SevenNet-0 (machine-learned potential) predicts that La3Ag3In (P-1) has an energy of formation of -0.32 eV per atom.

HISS predicts that a (100) slab of double perovskite Sr₂CuOsO₆ (5.3 Å thin film) has a net moment of 0.10 μB per atom.

HSE06 gives Hg substituting for Al in Sr3Al2Ge4 (C2/m) (1 in 6) (remark: doubtful: it includes the strain energy of another functional's geometry) a substitution energy of 0.68 eV.

PET-MAD-S 1.6 (machine-learned potential) gives Nb substituting for Sc in rock-salt ScSe (Fm-3m) (1 in 16) a substitution energy of 2.81 eV.